Relaxed structures from a DFT study of H2O adsorbed on Ru(10-15) precovered with 0.6 cymene per nm²

They can include metastable forms and reference structures, such as a clean host or a free molecule. Learned potentials proposed many of the starting structures, and made any amorphous part.

A slab (C10H16ORu100), relaxed in rev-vdW-DF2 with the first 50 atoms held:
127
Lattice="14.2115 0 0 -6.4626 11.9131 0 0 0 25" pbc="T T F"
Ru 7.378 0.919 6
Ru 6.086 3.301 6
Ru 4.793 5.684 6
Ru 3.501 8.067 6
Ru 2.208 10.449 6
Ru 0.273 0.148 6.134
Ru -1.02 2.53 6.134
Ru -2.312 4.913 6.134
Ru -3.605 7.296 6.134
Ru -4.897 9.678 6.134
Ru 4.793 1.058 6.803
Ru 3.501 3.441 6.803
Ru 2.208 5.824 6.803
Ru 0.916 8.206 6.803
Ru -0.377 10.589 6.803
Ru 11.899 0.287 6.937
Ru 10.607 2.67 6.937
Ru 9.314 5.053 6.937
Ru 8.022 7.435 6.937
Ru 6.729 9.818 6.937
Ru 2.208 1.198 7.607
Ru 0.916 3.581 7.607
Ru -0.377 5.963 7.607
Ru -1.669 8.346 7.607
Ru -2.962 10.729 7.607
Ru 9.314 0.427 7.741
Ru 8.022 2.81 7.741
Ru 6.729 5.192 7.741
Ru 5.437 7.575 7.741
Ru 4.144 9.957 7.741
Ru -0.377 1.338 8.411
Ru -1.669 3.72 8.411
Ru -2.962 6.103 8.411
Ru -4.254 8.485 8.411
Ru -5.547 10.868 8.411
Ru 6.729 0.567 8.544
Ru 5.437 2.949 8.544
Ru 4.144 5.332 8.544
Ru 2.852 7.714 8.544
Ru 1.559 10.097 8.544
Ru 11.25 1.477 9.214
Ru 9.957 3.86 9.214
Ru 8.665 6.242 9.214
Ru 7.372 8.625 9.214
Ru 6.08 11.008 9.214
Ru 4.144 0.706 9.348
Ru 2.852 3.089 9.348
Ru 1.559 5.471 9.348
Ru 0.267 7.854 9.348
Ru -1.026 10.237 9.348
Ru 8.672 1.624 10.009
Ru 7.384 4.007 10.012
Ru 6.091 6.383 10.012
Ru 4.79 8.767 10.009
Ru 3.499 11.15 10.006
Ru 1.572 0.842 10.124
Ru 0.277 3.233 10.121
Ru -1.012 5.613 10.12
Ru -2.306 8 10.111
Ru -3.605 10.382 10.121
Ru 6.082 1.755 10.796
Ru 4.786 4.14 10.794
Ru 3.494 6.526 10.797
Ru 2.202 8.906 10.798
Ru 0.907 11.288 10.798
Ru 10.583 5.743 10.929
Ru 9.293 8.13 10.945
Ru 13.183 0.988 10.957
Ru 11.884 3.354 10.95
Ru 8.004 10.51 10.967
Ru 3.482 1.889 11.643
Ru 2.186 4.274 11.647
Ru -0.399 9.034 11.65
Ru 10.579 1.124 11.709
Ru 9.295 3.498 11.743
Ru 8.002 5.88 11.75
Ru 0.891 6.655 11.65
Ru 6.703 8.265 11.708
Ru 5.416 10.639 11.711
Ru -1.698 11.415 11.654
Ru 0.926 2.04 12.319
Ru -0.427 4.426 12.329
Ru -1.706 6.79 12.326
Ru -3.005 9.161 12.334
Ru -4.288 11.516 12.338
Ru 7.964 1.246 12.47
Ru 6.681 3.625 12.472
Ru 5.384 6.013 12.477
Ru 4.097 8.385 12.477
Ru 2.8 10.768 12.475
Ru 11.282 4.623 13.081
Ru 10.026 6.953 13.079
Ru 8.725 9.314 13.127
Ru 5.482 1.437 13.233
Ru 12.581 2.224 13.161
Ru 4.207 3.824 13.234
Ru 2.902 6.195 13.236
Ru 1.607 8.579 13.237
Ru 0.307 10.967 13.235
Ru 7.384 11.727 13.163
H 1.945 2.394 14.305
H 6.718 8.285 14.383
H 3.81 10.953 14.715
O 7.55 8.489 14.893
H 7.94 7.601 15.039
H 2.757 0.21 15.115
H 9.638 0.672 15.105
C 11.794 0.5 15.185
C 6.45 11.524 15.184
C 0.035 0.129 15.327
C 0.26 1.533 15.293
C 12.004 1.899 15.265
C -0.867 2.421 15.256
C 3.958 11.853 15.347
C 1.663 2.096 15.363
H 6.265 10.472 15.406
H 11.165 2.544 15.537
H -0.716 3.47 15.505
H -5.631 11.372 15.646
H 1.191 4.214 15.729
C 2.719 1.08 15.791
H 3.715 1.551 15.759
C 1.767 3.391 16.177
H 2.818 3.718 16.209
H 3.817 11.519 16.391
H 2.541 0.723 16.819
H 1.423 3.239 17.213

A slab (C10H16ORu100), relaxed in rev-vdW-DF2 with the first 50 atoms held:
127
Lattice="14.2115 0 0 -6.4626 11.9131 0 0 0 25" pbc="T T F"
Ru 7.378 0.919 6
Ru 6.086 3.301 6
Ru 4.793 5.684 6
Ru 3.501 8.067 6
Ru 2.208 10.449 6
Ru 0.273 0.148 6.134
Ru -1.02 2.53 6.134
Ru -2.312 4.913 6.134
Ru -3.605 7.296 6.134
Ru -4.897 9.678 6.134
Ru 4.793 1.058 6.803
Ru 3.501 3.441 6.803
Ru 2.208 5.824 6.803
Ru 0.916 8.206 6.803
Ru -0.377 10.589 6.803
Ru 11.899 0.287 6.937
Ru 10.607 2.67 6.937
Ru 9.314 5.053 6.937
Ru 8.022 7.435 6.937
Ru 6.729 9.818 6.937
Ru 2.208 1.198 7.607
Ru 0.916 3.581 7.607
Ru -0.377 5.963 7.607
Ru -1.669 8.346 7.607
Ru -2.962 10.729 7.607
Ru 9.314 0.427 7.741
Ru 8.022 2.81 7.741
Ru 6.729 5.192 7.741
Ru 5.437 7.575 7.741
Ru 4.144 9.957 7.741
Ru -0.377 1.338 8.411
Ru -1.669 3.72 8.411
Ru -2.962 6.103 8.411
Ru -4.254 8.485 8.411
Ru -5.547 10.868 8.411
Ru 6.729 0.567 8.544
Ru 5.437 2.949 8.544
Ru 4.144 5.332 8.544
Ru 2.852 7.714 8.544
Ru 1.559 10.097 8.544
Ru 11.25 1.477 9.214
Ru 9.957 3.86 9.214
Ru 8.665 6.242 9.214
Ru 7.372 8.625 9.214
Ru 6.08 11.008 9.214
Ru 4.144 0.706 9.348
Ru 2.852 3.089 9.348
Ru 1.559 5.471 9.348
Ru 0.267 7.854 9.348
Ru -1.026 10.237 9.348
Ru 8.667 1.62 10.003
Ru 7.378 4.007 10.011
Ru 6.089 6.383 10.013
Ru 4.792 8.772 10.013
Ru 3.503 11.148 10.01
Ru 1.572 0.85 10.125
Ru 0.279 3.231 10.123
Ru -1.016 5.615 10.122
Ru -2.307 8 10.125
Ru -3.601 10.38 10.112
Ru 6.081 1.755 10.798
Ru 4.791 4.14 10.797
Ru 3.493 6.523 10.797
Ru 2.203 8.909 10.796
Ru 0.909 11.291 10.797
Ru 13.174 0.989 10.94
Ru 11.891 3.369 10.923
Ru 10.594 5.736 10.948
Ru 9.292 8.137 10.954
Ru 8.012 10.504 10.958
Ru 3.48 1.888 11.646
Ru 2.185 4.27 11.65
Ru 0.894 6.655 11.649
Ru -0.4 9.036 11.647
Ru 10.575 1.102 11.715
Ru 9.281 3.504 11.721
Ru 8.004 5.882 11.739
Ru 6.703 8.263 11.713
Ru 5.417 10.65 11.729
Ru -1.694 11.418 11.654
Ru 0.917 2.004 12.324
Ru -0.384 4.423 12.316
Ru -1.701 6.827 12.325
Ru -3.013 9.173 12.338
Ru -4.293 11.54 12.338
Ru 7.966 1.24 12.473
Ru 6.679 3.625 12.474
Ru 5.384 6.007 12.477
Ru 4.092 8.39 12.477
Ru 2.799 10.771 12.473
Ru 12.579 2.194 13.134
Ru 10.01 6.98 13.088
Ru 8.709 9.347 13.133
Ru 7.43 11.742 13.093
Ru 5.486 1.437 13.237
Ru 4.19 3.817 13.235
Ru 11.303 4.586 13.151
Ru 2.905 6.2 13.238
Ru 1.607 8.579 13.235
Ru 0.319 10.963 13.236
H 6.537 8.973 14.536
H 7.35 7.673 14.625
H 10.36 1.337 14.874
C 11.055 2.177 14.914
O 7.41 8.632 14.852
C 10.472 3.51 14.961
H 9.384 3.585 15.03
H 4.912 11.252 15.035
H 13.759 0.238 15.149
C -0.949 3.1 15.082
C -1.53 4.445 15.074
H -0.851 5.289 15.225
C 12.421 1.952 15.275
H 0.124 3.023 15.276
C 11.284 4.638 15.31
H 9.711 6.098 15.575
C 12.946 0.642 15.843
H -2.835 6.749 15.765
C 10.73 5.878 15.951
C 5.412 11.477 15.99
H 5.868 10.548 16.363
H 4.647 11.79 16.719
H 10.642 5.749 17.045
H 0.296 1.583 17.07
C 13.675 0.875 17.174
H 7.614 11.84 17.557
H 12.97 1.28 17.919

A slab (C10H16ORu100), relaxed in rev-vdW-DF2 with the first 50 atoms held:
127
Lattice="14.2115 0 0 -6.4626 11.9131 0 0 0 25" pbc="T T F"
Ru 7.378 0.919 6
Ru 6.086 3.301 6
Ru 4.793 5.684 6
Ru 3.501 8.067 6
Ru 2.208 10.449 6
Ru 0.273 0.148 6.134
Ru -1.02 2.53 6.134
Ru -2.312 4.913 6.134
Ru -3.605 7.296 6.134
Ru -4.897 9.678 6.134
Ru 4.793 1.058 6.803
Ru 3.501 3.441 6.803
Ru 2.208 5.824 6.803
Ru 0.916 8.206 6.803
Ru -0.377 10.589 6.803
Ru 11.899 0.287 6.937
Ru 10.607 2.67 6.937
Ru 9.314 5.053 6.937
Ru 8.022 7.435 6.937
Ru 6.729 9.818 6.937
Ru 2.208 1.198 7.607
Ru 0.916 3.581 7.607
Ru -0.377 5.963 7.607
Ru -1.669 8.346 7.607
Ru -2.962 10.729 7.607
Ru 9.314 0.427 7.741
Ru 8.022 2.81 7.741
Ru 6.729 5.192 7.741
Ru 5.437 7.575 7.741
Ru 4.144 9.957 7.741
Ru -0.377 1.338 8.411
Ru -1.669 3.72 8.411
Ru -2.962 6.103 8.411
Ru -4.254 8.485 8.411
Ru -5.547 10.868 8.411
Ru 6.729 0.567 8.544
Ru 5.437 2.949 8.544
Ru 4.144 5.332 8.544
Ru 2.852 7.714 8.544
Ru 1.559 10.097 8.544
Ru 11.25 1.477 9.214
Ru 9.957 3.86 9.214
Ru 8.665 6.242 9.214
Ru 7.372 8.625 9.214
Ru 6.08 11.008 9.214
Ru 4.144 0.706 9.348
Ru 2.852 3.089 9.348
Ru 1.559 5.471 9.348
Ru 0.267 7.854 9.348
Ru -1.026 10.237 9.348
Ru 8.671 1.623 10.009
Ru 7.385 4.009 10.011
Ru 6.09 6.387 10.017
Ru 4.794 8.766 10.013
Ru 3.502 11.151 10.004
Ru 1.568 0.846 10.121
Ru 0.276 3.23 10.119
Ru -1.016 5.614 10.12
Ru -2.306 7.999 10.109
Ru -3.6 10.382 10.121
Ru 6.082 1.758 10.795
Ru 4.782 4.141 10.796
Ru 3.485 6.521 10.806
Ru 2.202 8.905 10.796
Ru 0.907 11.288 10.796
Ru 11.881 3.35 10.944
Ru 10.582 5.747 10.935
Ru 9.294 8.118 10.935
Ru 13.185 0.986 10.954
Ru 7.996 10.514 10.958
Ru 3.479 1.884 11.645
Ru 2.184 4.276 11.649
Ru 0.893 6.655 11.644
Ru -1.692 11.416 11.649
Ru 10.578 1.122 11.71
Ru 9.294 3.496 11.742
Ru 6.706 8.263 11.737
Ru -0.404 9.036 11.651
Ru 5.421 10.645 11.71
Ru 8.006 5.88 11.751
Ru 0.917 2.047 12.319
Ru -0.442 4.414 12.326
Ru -1.709 6.784 12.332
Ru -2.998 9.161 12.328
Ru -4.278 11.528 12.329
Ru 7.964 1.246 12.468
Ru 6.678 3.63 12.47
Ru 5.37 6.008 12.477
Ru 4.087 8.382 12.473
Ru 2.803 10.771 12.47
Ru 11.282 4.611 13.083
Ru 10.005 6.965 13.089
Ru 8.739 9.315 13.085
Ru 5.485 1.438 13.233
Ru 12.595 2.208 13.167
Ru 4.212 3.798 13.233
Ru 1.599 8.609 13.23
Ru 0.308 10.968 13.234
Ru 7.409 11.712 13.165
Ru 2.909 6.21 13.282
H 1.297 4.625 14.408
H 0.697 6.015 14.7
H 3.701 11.002 14.695
H 2.019 2.428 14.793
H -3.728 11.895 14.762
O 1.486 5.462 14.91
H 9.637 0.763 15.079
C 6.369 11.394 15.128
C 11.778 0.45 15.158
C -0.745 2.246 15.234
C 0.313 1.263 15.326
C 12.089 1.829 15.273
H 6.099 10.343 15.253
C 3.909 11.896 15.322
C 7.728 11.802 15.36
H -0.51 3.273 15.513
C 1.726 1.738 15.619
H 11.306 2.523 15.59
C 2.766 0.624 15.662
H 3.778 1.059 15.709
H -5.745 11.068 15.682
H 3.749 11.571 16.367
H -3.826 11.89 16.546
C 1.77 2.546 16.93
H 1.133 3.44 16.899
H 2.8 2.882 17.12
H 1.45 1.919 17.778

A slab (C10H16ORu100), relaxed in rev-vdW-DF2 with the first 50 atoms held:
127
Lattice="14.2115 0 0 -6.4626 11.9131 0 0 0 25" pbc="T T F"
Ru 7.378 0.919 6
Ru 6.086 3.301 6
Ru 4.793 5.684 6
Ru 3.501 8.067 6
Ru 2.208 10.449 6
Ru 0.273 0.148 6.134
Ru -1.02 2.53 6.134
Ru -2.312 4.913 6.134
Ru -3.605 7.296 6.134
Ru -4.897 9.678 6.134
Ru 4.793 1.058 6.803
Ru 3.501 3.441 6.803
Ru 2.208 5.824 6.803
Ru 0.916 8.206 6.803
Ru -0.377 10.589 6.803
Ru 11.899 0.287 6.937
Ru 10.607 2.67 6.937
Ru 9.314 5.053 6.937
Ru 8.022 7.435 6.937
Ru 6.729 9.818 6.937
Ru 2.208 1.198 7.607
Ru 0.916 3.581 7.607
Ru -0.377 5.963 7.607
Ru -1.669 8.346 7.607
Ru -2.962 10.729 7.607
Ru 9.314 0.427 7.741
Ru 8.022 2.81 7.741
Ru 6.729 5.192 7.741
Ru 5.437 7.575 7.741
Ru 4.144 9.957 7.741
Ru -0.377 1.338 8.411
Ru -1.669 3.72 8.411
Ru -2.962 6.103 8.411
Ru -4.254 8.485 8.411
Ru -5.547 10.868 8.411
Ru 6.729 0.567 8.544
Ru 5.437 2.949 8.544
Ru 4.144 5.332 8.544
Ru 2.852 7.714 8.544
Ru 1.559 10.097 8.544
Ru 11.25 1.477 9.214
Ru 9.957 3.86 9.214
Ru 8.665 6.242 9.214
Ru 7.372 8.625 9.214
Ru 6.08 11.008 9.214
Ru 4.144 0.706 9.348
Ru 2.852 3.089 9.348
Ru 1.559 5.471 9.348
Ru 0.267 7.854 9.348
Ru -1.026 10.237 9.348
Ru 8.675 1.619 10.011
Ru 7.378 4.008 10.012
Ru 6.088 6.384 10.008
Ru 4.794 8.768 10.008
Ru 3.499 11.153 10.007
Ru 1.568 0.853 10.12
Ru 0.277 3.231 10.123
Ru -1.014 5.616 10.109
Ru -2.309 7.999 10.123
Ru -3.599 10.377 10.121
Ru 6.077 1.757 10.795
Ru 4.787 4.144 10.795
Ru 3.493 6.523 10.799
Ru 2.201 8.904 10.799
Ru 0.913 11.286 10.795
Ru 11.874 3.375 10.944
Ru 10.595 5.73 10.945
Ru 13.176 0.968 10.951
Ru 9.289 8.136 10.95
Ru 8.017 10.516 10.959
Ru 3.483 1.893 11.644
Ru 2.182 4.269 11.65
Ru -0.402 9.033 11.65
Ru -1.687 11.419 11.646
Ru 10.587 1.115 11.741
Ru 9.291 3.497 11.714
Ru 8 5.883 11.74
Ru 0.892 6.652 11.653
Ru 6.709 8.255 11.711
Ru 5.409 10.653 11.711
Ru 0.865 2.045 12.33
Ru -0.427 4.406 12.335
Ru -1.713 6.775 12.335
Ru -2.985 9.146 12.329
Ru -4.246 11.577 12.319
Ru 7.973 1.241 12.474
Ru 6.678 3.628 12.475
Ru 5.387 6.002 12.472
Ru 4.088 8.389 12.474
Ru 2.797 10.778 12.472
Ru 12.591 2.224 13.08
Ru 11.292 4.583 13.129
Ru 10.021 6.961 13.08
Ru 5.506 1.443 13.236
Ru 4.193 3.814 13.234
Ru 2.899 6.192 13.235
Ru 1.602 8.583 13.236
Ru 8.707 9.336 13.163
Ru 0.313 10.965 13.233
Ru 7.399 11.732 13.161
H 3.111 0.21 14.28
H 9.88 2.951 14.621
H 9.139 4.3 14.598
H 4.646 9.477 14.748
O 10.004 3.901 14.859
H 5.554 7.961 15.06
C 7.974 9.057 15.241
C 6.742 9.761 15.19
C 6.735 11.187 15.211
H 1.987 2.104 15.332
C 5.458 9.018 15.346
C -4.995 9.782 15.29
C -4.993 11.211 15.299
C -6.236 11.911 15.304
C 2.777 0.056 15.357
H 5.794 11.694 15.438
H 7.955 7.993 15.487
H -2.292 10.273 15.451
H 0.205 1.044 15.602
H -4.089 9.248 15.572
C 2.653 1.467 15.935
H 3.642 1.95 15.933
C -2.543 11.188 16.011
H -1.635 11.81 16.025
H 5.132 9.062 16.401
H 2.282 1.443 16.972
H -2.79 10.914 17.05

A slab (C10H14Ru100), relaxed in rev-vdW-DF2 with the first 50 atoms held:
124
Lattice="14.2115 0 0 -6.4626 11.9131 0 0 0 25" pbc="T T F"
Ru 7.378 0.919 6
Ru 6.086 3.301 6
Ru 4.793 5.684 6
Ru 3.501 8.067 6
Ru 2.208 10.449 6
Ru 0.273 0.148 6.134
Ru -1.02 2.53 6.134
Ru -2.312 4.913 6.134
Ru -3.605 7.296 6.134
Ru -4.897 9.678 6.134
Ru 4.793 1.058 6.803
Ru 3.501 3.441 6.803
Ru 2.208 5.824 6.803
Ru 0.916 8.206 6.803
Ru -0.377 10.589 6.803
Ru 11.899 0.287 6.937
Ru 10.607 2.67 6.937
Ru 9.314 5.053 6.937
Ru 8.022 7.435 6.937
Ru 6.729 9.818 6.937
Ru 2.208 1.198 7.607
Ru 0.916 3.581 7.607
Ru -0.377 5.963 7.607
Ru -1.669 8.346 7.607
Ru -2.962 10.729 7.607
Ru 9.314 0.427 7.741
Ru 8.022 2.81 7.741
Ru 6.729 5.192 7.741
Ru 5.437 7.575 7.741
Ru 4.144 9.957 7.741
Ru -0.377 1.338 8.411
Ru -1.669 3.72 8.411
Ru -2.962 6.103 8.411
Ru -4.254 8.485 8.411
Ru -5.547 10.868 8.411
Ru 6.729 0.567 8.544
Ru 5.437 2.949 8.544
Ru 4.144 5.332 8.544
Ru 2.852 7.714 8.544
Ru 1.559 10.097 8.544
Ru 11.25 1.477 9.214
Ru 9.957 3.86 9.214
Ru 8.665 6.242 9.214
Ru 7.372 8.625 9.214
Ru 6.08 11.008 9.214
Ru 4.144 0.706 9.348
Ru 2.852 3.089 9.348
Ru 1.559 5.471 9.348
Ru 0.267 7.854 9.348
Ru -1.026 10.237 9.348
Ru 8.665 1.619 10.002
Ru 7.378 4.008 10.011
Ru 6.091 6.389 10.014
Ru 4.798 8.77 10.012
Ru 3.503 11.148 10.01
Ru 1.571 0.852 10.123
Ru 0.278 3.23 10.123
Ru -1.017 5.615 10.122
Ru -2.307 7.998 10.122
Ru -3.599 10.382 10.112
Ru 6.08 1.756 10.797
Ru 4.79 4.14 10.797
Ru 3.493 6.523 10.797
Ru 2.202 8.908 10.796
Ru 0.909 11.29 10.796
Ru 13.175 0.988 10.941
Ru 11.888 3.367 10.922
Ru 9.293 8.127 10.943
Ru 8.004 10.509 10.947
Ru 10.592 5.736 10.952
Ru 3.479 1.885 11.648
Ru 2.183 4.268 11.649
Ru 0.891 6.654 11.649
Ru -0.403 9.037 11.649
Ru 10.574 1.102 11.713
Ru 9.281 3.504 11.72
Ru 8.004 5.882 11.738
Ru 5.417 10.65 11.727
Ru -1.693 11.417 11.652
Ru 6.705 8.264 11.751
Ru 0.911 2.004 12.325
Ru -0.387 4.423 12.317
Ru -1.705 6.823 12.327
Ru -3.005 9.173 12.33
Ru -4.289 11.544 12.331
Ru 7.964 1.239 12.472
Ru 6.677 3.622 12.472
Ru 5.383 6.006 12.474
Ru 4.09 8.39 12.473
Ru 2.796 10.771 12.471
Ru 12.577 2.191 13.131
Ru 9.997 6.999 13.091
Ru 8.709 9.344 13.093
Ru 7.44 11.723 13.097
Ru 5.485 1.437 13.237
Ru 4.188 3.817 13.235
Ru 11.299 4.583 13.152
Ru 2.9 6.197 13.236
Ru 1.607 8.577 13.235
Ru 0.319 10.963 13.237
H 10.339 1.318 14.847
C 11.034 2.158 14.897
C 10.454 3.492 14.948
H 4.916 11.237 14.924
H 9.365 3.569 15.01
C -0.969 3.075 15.094
C -1.548 4.421 15.089
H 13.764 0.241 15.152
H -0.869 5.264 15.25
C 12.397 1.927 15.268
H 0.101 2.994 15.297
C 11.265 4.616 15.312
H 9.68 6.06 15.593
C 12.916 0.61 15.822
H -2.872 6.729 15.765
C 5.396 11.424 15.898
C 10.704 5.85 15.957
H 5.859 10.48 16.22
H 4.615 11.688 16.63
H 0.199 1.546 17.134
H 10.632 5.721 17.052
C 13.588 0.821 17.188
H 7.528 11.783 17.563
H 12.846 1.194 17.913
